Computed values

When iridium germanide (IrGe) (space group Pnma) is calculated with MS-B86bl, the density of states within about 0.2 eV of the Fermi energy is 0.539 states/eV per atom.
We ran HSE on cobalt nitride (Co$_{6}$N) (space group P$\bar{3}$1m) and found that its density of states within about 0.2 eV of the Fermi energy is 0.216 states/eV per atom, its spin polarization around the Fermi energy is -44.69 % and its largest atomic spin magnetic moment is 2.144 Bohr magnetons.
When intermetallic VIrRh (space group P6$_{3}$/mmc) is calculated with LDA, the density of states within about 0.2 eV of the Fermi energy is 0.875 states/eV per atom.
When zinc silicide (Zn$_{3}$Si) (space group Pmm2) (lattice parameters set to Cu$_{3}$Si values) is calculated with mBEEF, the density of states within about 0.2 eV of the Fermi energy is 0.302 states/eV per atom and the average Fermi velocity is 11.27 10⁵ m/s.
When lutetium manganese nickel silicide (Lu$_{2}$Mn$_{3}$NiSi$_{4}$) (space group C222) is calculated with r²SCAN, the density of states within about 0.2 eV of the Fermi energy is 0.527 states/eV per atom, the spin polarization around the Fermi energy is -17.32 % and the largest atomic spin magnetic moment is 3.046 Bohr magnetons.
When intermetallic TiCoCuGa (space group F$\bar{4}$3m) (at a pressure of 4 GPa) is calculated with LAK, the density of states within about 0.2 eV of the Fermi energy is 0.884 states/eV per atom and the average Fermi velocity is 2.495 10⁵ m/s.
When CdZr2N (space group R3m) is calculated with HSE, the density of states within about 0.2 eV of the Fermi energy is 0.348 states/eV per atom and the average Fermi velocity is 5.056 10⁵ m/s.
We ran optB88-vdW on CuSn (space group P21/m) and found that its density of states within about 0.2 eV of the Fermi energy is 0.341 states/eV per atom and its average Fermi velocity is 10.82 10⁵ m/s.
When tantalum niobium titanium carbide (TaNb$_{3}$Ti$_{2}$C$_{3}$) (space group P3m1) is calculated with r2SCAN+rVV10+SOC, the density of states within about 0.2 eV of the Fermi energy is 0.719 states/eV per atom.
When S$_{3}$SeVW (space group P3m1) is calculated with MS2, the density of states within about 0.2 eV of the Fermi energy is 0.219 states/eV per atom, the spin polarization around the Fermi energy is -65.39 % and the largest atomic spin magnetic moment is 0.932 Bohr magnetons.
When intermetallic Y$_{2}$Ir$_{2}$In (space group Immm) (biaxially strained by -3% in the (100) plane) is calculated with HSE, the density of states within about 0.2 eV of the Fermi energy is 0.471 states/eV per atom, the strain energy per atom is 21.97 meV/atom and the mean in-plane stress σ$_{∥}$ (positive = tensile) is -5.778 GPa.
When Ni3Sn (space group P63/mmc) is calculated with GGA-PBEsol, the density of states within about 0.2 eV of the Fermi energy is 0.599 states/eV per atom.
We ran GGA-PBEsol on copper gallium germanide (CuGaGe) (space group P4/nmm) and found that its density of states within about 0.2 eV of the Fermi energy is 0.377 states/eV per atom, its direction-averaged Drude plasma frequency is 7.472 eV, its unscreened plasma energy in the basal plane is 7.577 eV, its c-axis unscreened plasma energy is 7.258 eV, its directionally averaged resistivity–mean free path product is 9.232 10⁻¹⁶ Ω m² and its product of resistivity and electron mean free path in the ab plane is 8.919 10⁻¹⁶ Ω m².
When Au2CuAg2Sn (space group R3m) is calculated with r²SCAN, the density of states within about 0.2 eV of the Fermi energy is 0.343 states/eV per atom.
When V4W (space group I4/m) is calculated with r²SCAN, the density of states within about 0.2 eV of the Fermi energy is 1.330 states/eV per atom.
We ran GGA-PBEsol on rock-salt InAs (space group Fm-3m) (-4.5% uniaxial strain along [110], other dimensions held) and found that its density of states within about 0.2 eV of the Fermi energy is 0.526 states/eV per atom, its average Fermi velocity is 8.533 10⁵ m/s and its uniaxial normal stress (compression negative) is -6.313 GPa.